DFT results

With r2SCAN meta-GGA, we obtain for Zr$_{4}$Pd$_{2}$BiSb$_{5}$ [I$\bar{4}$2m] an enthalpy of formation of -0.61 eV atom⁻¹.

With optB88-vdW, we obtain for ordered Sn$_{0.5}$Si$_{0.1}$Ge$_{0.4}$ [Cm] (remark: doubtful: it includes the strain energy of another functional's geometry) an enthalpy of formation of 0.08 eV atom⁻¹.

With r2SCAN+D3(BJ), we obtain for Ga$_{6}$Se$_{5}$S [Cm] an enthalpy of formation of -0.70 eV atom⁻¹.

With r2SCAN meta-GGA, we obtain for Ta2NbWC3 [R3m] an enthalpy of formation of -0.51 eV atom⁻¹.